r2SCAN's bands fitted to HSE06's (with spin-orbit coupling) predicts that ordered SnSe0.5S0.5 (P2_1/c) (temperature: 600, bands: hse06, carriers: holes, doping: 19) has a HSE06+SOC band gap of the bands used of 1.10 eV.

r2SCAN's bands fitted to HSE06's (with spin-orbit coupling) predicts that CuGaSnSe4 (I-4) has a HSE06+SOC band gap of the bands used of 1.34 eV.

r2SCAN's bands fitted to HSE06's (with spin-orbit coupling) predicts that Cd2Sn2AsP3 (C2) has a HSE06+SOC band gap of the bands used of 0.99 eV.

r2SCAN's bands fitted to HSE06's (with spin-orbit coupling) gives Cu2MgSiSe4 (Pmn21) a HSE06+SOC band gap of the bands used of 2.07 eV.

r2SCAN's bands fitted to HSE06's (with spin-orbit coupling) predicts that AgCuAl2S4 (I-4) (temperature: 600, bands: hse06, carriers: holes, doping: 19) has a HSE06+SOC band gap of the bands used of 3.03 eV.

r2SCAN's bands fitted to HSE06's (with spin-orbit coupling) predicts that MgHg2Se3 (Imm2) has a HSE06+SOC band gap of the bands used of 0.89 eV.

r2SCAN's bands fitted to HSE06's (with spin-orbit coupling) predicts that ordered ZnTe0.8S0.2 (Imm2) has a HSE06+SOC band gap of the bands used of 1.76 eV.

r2SCAN's bands fitted to HSE06's (with spin-orbit coupling) predicts that Cd4Se3S (Pmn21) has a HSE06+SOC band gap of the bands used of 1.63 eV.